[PBEsol] triclinic RuPb4P4 (ruthenium lead phosphide) [P1, triclinic]: lowest optical phonon at the zone centre (negative if imaginary) = 48.68 cm⁻¹